First-principles data

- Ti$_{3}$Si$_{4}$C$_{7}$ [No. 160], Al$_{Si}$ (site 4 of 4), 25% Al: DFT-LDA (remark: doubtful) net spin moment of the cell 0.087 μB, largest spin moment on one atom 0.061 μB